Calculated properties

CuTbAs2 in P4/nmm
functional: PBE
remark: 4f moments left out
magnetic moment: 0.0 μB/atom

InRhZrLi in F-43m
functional: r2SCAN
magnetic moment: 0.2 μB/atom